First-principles data

Compound & System & Method & Ca–Cl distance (center to ligand) [Å] & Chlorine–calcium–chlorine angle [degrees] \\
\hline
gaseous CaCl2 & name: calcium dichloride & ωB97X-D3(BJ) & 2.455 & 180 \\